| compound | symmetry | case | method | remark | surface formation energy [J/m2] |
|---|---|---|---|---|---|
| Cd2InAsS2 (010) surface | #36 | - | r²SCAN+rVV10 | - | 0.55 |
| In3SbTe3 (010) surface | #8 | - | r²SCAN+rVV10 | - | 0.44 |
| YPdGeSi (101) surface | #63 | - | r²SCAN+rVV10 | - | 1.36 |
| Li2Zn3GeP4 (110) surface | #121 | - | DFT (r2SCAN) | - | 0.70 |
| Ag2AuGe2Si3P6 (100) surface | #8 | - | DFT (r2SCAN) | perhaps lowered by a distortion | 1.01 |
| Cs2TlAsTe3 (321) surface | #198 | - | r²SCAN+rVV10 | - | 0.31 |
| ScNi2B2C | Cmcm | (151) surface, no spin | DFT (r2SCAN) | - | 1.84 |
| PbTh2O2 | I4/mmm | (112) surface | DFT (r2SCAN) | - | 1.05 |
| Mg6SiO8 | Fm-3m | (100) surface | DFT (r2SCAN) | - | 1.04 |
| FeNiBe2 (101) surface | #123 | - | DFT (r2SCAN) | - | 2.68 |
| takedaite (tricalcium borate) | - | (10-14)-oriented surface | DFT (r2SCAN) | - | 0.83 |
| SrCu2Ga8 | I4/mmm | (101) surface | DFT (r2SCAN) | - | 0.87 |